Calculated properties

When B3 beryllium selenide is calculated with rVV10, the theoretical smallest direct gap is 3.98 eV. Experiment gives BeSe (F-43m) a smallest direct gap of 5.5 eV (zincblende, direct gap at zone centre).